Calculated properties

r²SCAN predicts that the Ni-Zn-Ga compound NiZnGa (space group P4_2/mmc) (remark: metallic, and in good metals electrons carry most of the heat) has a Wiedemann–Franz estimate of κe at T = 300 K of 100 W/(m·K), a B/G ratio of 2.09, a longitudinal wave speed cL of 5.18 km/s, a transverse wave speed cT of 2.80 km/s, an average sound velocity of 3.13 km/s, a TD of 380 K and a κ_min of 1.0 W/(m·K). r²SCAN predicts that the Ti-Mo compound TiMo5 (space group C2/m) (remark: metallic, and in good metals electrons carry most of the heat) has a Wiedemann–Franz estimate of κe at T = 300 K of 96 W/(m·K), a B/G ratio of 2.38, a longitudinal wave speed cL of 6.38 km/s, a transverse wave speed cT of 3.31 km/s, an average sound velocity of 3.70 km/s, a TD of 441 K and a κ_min of 1.2 W/(m·K). r²SCAN predicts that the La-Mg-Zn-In compound LaMgZnIn2 (space group I-4m2) (remark: metallic, and in good metals electrons carry most of the heat) has a κe at 300 K (Wiedemann–Franz, PBEsol) of 29 W/(m·K), a B/G ratio of 1.67, a longitudinal wave speed cL of 4.10 km/s, a transverse wave speed cT of 2.37 km/s, an average sound velocity of 2.63 km/s, a TD of 269 K and a κ_min of 0.58 W/(m·K). r²SCAN predicts that the Hf-Ag compound HfAg (space group P4/nmm) (remark: metallic, and in good metals electrons carry most of the heat) has a Wiedemann–Franz estimate of κe at T = 300 K of 43 W/(m·K), a B/G ratio of 2.34, a longitudinal wave speed cL of 4.02 km/s, a transverse wave speed cT of 2.10 km/s, an average sound velocity of 2.35 km/s, a TD of 261 K and a κ_min of 0.64 W/(m·K). r²SCAN gives β-LiAg (space group Pm-3m) (remark: metallic, and in good metals electrons carry most of the heat) a Wiedemann–Franz estimate of κe at T = 300 K of 96 W/(m·K), a B/G ratio of 3.55, a longitudinal wave speed cL of 3.23 km/s, a transverse wave speed cT of 1.46 km/s, an average sound velocity of 1.65 km/s, a TD of 197 K and a κ_min of 0.55 W/(m·K). r²SCAN predicts that YPdZnGe2 (yttrium palladium zinc germanide) (space group I-4m2) (remark: metallic, and in good metals electrons carry most of the heat) has a Wiedemann–Franz estimate of κe at T = 300 K of 37 W/(m·K), a B/G ratio of 2.18, a longitudinal wave speed cL of 4.83 km/s, a transverse wave speed cT of 2.58 km/s, an average sound velocity of 2.88 km/s, a TD of 327 K and a κ_min of 0.81 W/(m·K). r²SCAN gives BaSn (space group Cmcm) (remark: metallic, and in good metals electrons carry most of the heat) a Wiedemann–Franz estimate of κe at T = 300 K of 11 W/(m·K), a B/G ratio of 1.70, a longitudinal wave speed cL of 3.20 km/s, a transverse wave speed cT of 1.84 km/s, an average sound velocity of 2.04 km/s, a TD of 178 K and a κ_min of 0.33 W/(m·K). r²SCAN predicts that YZrGe (yttrium zirconium germanide) (space group P4/nmm) (remark: metallic, and in good metals electrons carry most of the heat) has a Wiedemann–Franz estimate of κe at T = 300 K of 12 W/(m·K), a B/G ratio of 1.80, a longitudinal wave speed cL of 5.01 km/s, a transverse wave speed cT of 2.83 km/s, an average sound velocity of 3.15 km/s, a TD of 329 K and a κ_min of 0.73 W/(m·K).